Calculated properties

With PBEsol ΔSCF on r2SCAN+rVV10 geometries, we obtain for a C atom (in C6H19AlN3; bonded to 3 H and N; C-N 1.48 Å; one of 2 alike) of reacted Al(NMe2)3 (turned into C6H19AlN3 (with H from the slab, on O)) on SiO2(101) (α-cristobalite, single SiOH: 4.9 nm⁻²) (coverage 0.61 × 10¹⁴ cm⁻²) (remark: not checked against measurements; other products may be lower) a C 1s binding energy shift relative to C bonded to 3 H and N in gas-phase Al(NMe2)3 of 0.72 eV.